First-principles data

Crystal; Space group; System; Functional; Magnetization M [Bohr magnetons per atom]
VCuI₂F; C2/m; at 1.5 GPa; DFT-PBEsol; 0.00